Computed values

At the optB88-vdW//rev-vdW-DF2 level, Ta((CH3)3CN)(N(CH3)2)3(NH) adsorbed on N-terminated ε-TaN(10-11) (remark: the same calculation in rev-vdW-DF2 missed its lab check) shows a ΔE_form (ref. Ta(s), CH₄(g), NH₃(g), H₂(g)) of 2.00 eV.
At the a collision-limit estimate on PBE0-D3(BJ) level, the gas-phase reaction Si(NMe2)3(acac) → Si(NMe2)2(acac) + NMe2 (acac: acetylacetonato) (remark: not checked against measurements) shows a log10 of an upper bound on the high-pressure rate constant in s⁻¹ at 200 °C of -1.2, a log10 of an upper bound on the high-pressure rate constant in s⁻¹ at 300 °C of 2.5 and a log10 of an upper bound on the high-pressure rate constant in s⁻¹ at 400 °C of 5.0.